Computed values

Crystal  Symmetry  Theory  3d-projected electron count per Sc site in the occupied bands  Scandium 3d band centre (filled states only, Fermi level at zero) [eV]  3d-projected electron count per Ni site in the occupied bands  Nickel 3d band centre (filled states only, Fermi level at zero) [eV]  3p-projected electron count per Si site in the occupied bands  Silicon 3p band centre (filled states only, Fermi level at zero) [eV]
Sc2Ni6Si (scandium nickel silicide)  C2/m, No. 12  r²SCAN  1.9  -2.47  8.9  -2.09  3.2  -4.36